DFT (r2SCAN) gives TbBi2O4Cl (space group P4/mmm) an O 2p orbital occupancy per atom of 5.0, a centroid of the occupied O 2p PDOS (E_VBM = 0) of -2.23 eV, a Cl 3p orbital occupancy per atom of 5.6 and a centroid of the occupied Cl 3p PDOS (E_VBM = 0) of -1.94 eV.